DFT results

ordered Mg0.5Cd0.5Se0.5Te0.5 in No. 160, (11-20) facet, 8.8 Å thick film by HISS+SOC → CBM depth below vacuum 3.37 eV
ordered Nb0.75Ta0.25W1.5Mo0.5 in No. 71 by DFT (LDA) → electronic density of states near the Fermi level (within about 0.4 eV) 0.483 states/eV per atom
Ca2IrRhGa intermetallic in No. 5 by DFT-HSE06 → electronic density of states near the Fermi level (within about 0.4 eV) 0.308 states/eV per atom
Hf2TiNi4Si4 (hafnium titanium nickel silicide) in No. 71, neutral hafnium vacancy, supercell of 33 atoms by DFT-r2SCAN → average outward movement of the atoms coordinating the defect site -0.036 angstrom, largest displacement of a host atom 0.127 angstrom
tetragonal zircon BiVO4 in No. 141, (100) facet, 11.0 Å thick film by DFT-r2SCAN → ionization energy 7.66 eV
La2TiRh4Si3 (lanthanum titanium rhodium silicide) in No. 21, lead substitutional on silicon (4-fold site), 1 of 9 replaced by DFT-HSE06 → substitutional energy 1.54 eV
YCuOSe in No. 129, (100) facet, 7.7 Å thick film by mBEEF (remark: doubtful: it includes the strain energy of another functional's geometry) → surface formation energy 0.76 J/m2
LiC2HO2 in No. 2, (010) facet, 9.4 Å thick film by DFT-r2SCAN → ionization energy 6.59 eV